Computed values

[r²SCAN] Ti3Mo3Ga2 in R32: formation energy from the elements = -0.31 eV per atom
[r²SCAN] LiTaSe3 in C2: formation energy from the elements = -1.02 eV per atom
[r2SCAN+rVV10] Ga2Rb2P2S9 in Pmn21, no. 31: formation energy from the elements = -0.84 eV per atom
[r²SCAN] Sr-Pt-In compound Sr3Pt5In6 in Pmmn, no. 59: formation energy from the elements = -0.79 eV per atom
[r2SCAN+rVV10] rubidium strontium mercury chloride (Rb2SrHgCl6) in P21/c, no. 14: formation energy from the elements = -2.04 eV per atom
[r²SCAN] Ca-Pd-Ag compound Ca5Pd2Ag2 in Cmce, no. 64: formation energy from the elements = -0.43 eV per atom
[r2SCAN+U] cadmium cobalt plutonium oxide (CdCoPu2O8) in Cmmm, no. 65: formation energy from the elements = -2.15 eV per atom
[r²SCAN] barium indium americium oxide (Ba4In2Am2O11) in Amm2, no. 38: formation energy from the elements = -2.69 eV per atom
[r²SCAN] Na6SbO5I in F-43m, no. 216: formation energy from the elements = -1.62 eV per atom
[r2SCAN+rVV10] Cs2BH4 in P21/m, no. 11: formation energy from the elements = -0.38 eV per atom
[r2SCAN+rVV10] sodium yttrium mercury chloride (NaYHgCl6) in P-31c, no. 163: formation energy from the elements = -1.94 eV per atom
[r²SCAN] Nb5Ru6Sn in Immm: formation energy from the elements = -0.28 eV per atom
[r²SCAN] Ca-Ni-In compound CaNi2In3 in Cmcm, no. 63: formation energy from the elements = -0.29 eV per atom
[r²SCAN] Zr-Fe-Al compound ZrFeAl5 in P4/mmm, no. 123: formation energy from the elements = -0.39 eV per atom
[r²SCAN] Sr-Cu-Zn-Ga compound SrCuZnGa in R3m, no. 160: formation energy from the elements = -0.29 eV per atom
[r²SCAN] La-Y-Rh compound La2YRh in Pnma, no. 62: formation energy from the elements = -0.47 eV per atom